DFT results

Crystal & Space group & Case & Method & Surface energy [J/m2] \\
\hline
Ag$_2$Ga$_2$Se$_3$S & #5 & (11$\bar{1}$) face & DFT-r2SCAN & 0.37 \\